Calculated properties

PET-OMAD-S (machine-learned potential) gives the TiRhAs (10-10) surface (P-62m) (22.3-Å-thick slab) a surface energy of 1.96 J/m2. PBEsol predicts that the Ti<sub>4</sub>InSnC<sub>2</sub> (11-20) surface (P-6m2) (7.8-Å-thick slab) has a surface energy of 2.35 J/m2.